Sr2InGa7 (space group P-4m2) was studied in r2SCAN, where its average net Bader charge per Sr atom equals 1.39 e, its average net Bader charge per In atom equals -0.12 e and its average net Bader charge per Ga atom equals -0.38 e.
Within r2SCAN, monoclinic P₂SiZr (space group Pm) is found to have a number of 4d electrons per zirconium atom in filled states of 3.1, a DOS-weighted average of E − EF over occupied Zr 4d states of -3.58 eV, a number of 3p electrons per silicon atom in filled states of 2.5, a number of 3p electrons per phosphorus atom in filled states of 3.7 and a DOS-weighted average of E − EF over occupied P 3p states of -4.04 eV.